Simulation summary

Cl substituting for one Ti atom at a depth of 5.1 Å in Si/Ti-terminated Ti5Si3(0001), Cl does not stay on-site when relaxed | RPBE on rescaled rev-vdW-DF2 geometries (remark: the same calculation in rev-vdW-DF2 missed its lab check on pure metals; not fully relaxed) | substitution energy (Cl taken from gaseous HCl minus ½ H2, Ti returned to solid Ti): 2.56 eV
In in place of one Si atom 0.3 Å below the Ni/Si-terminated NiSi(111) surface, axes b < a < c | r²SCAN+rVV10 on rescaled rev-vdW-DF2 geometries (remark: the same calculation in rev-vdW-DF2 missed its lab check on pure metals) | substitution energy (In taken from gaseous InH3 minus 3/2 H2, Si returned to solid Si): -2.09 eV | segregation energy (from the like site 4.9 Å deep, negative if this site is favored): -1.32 eV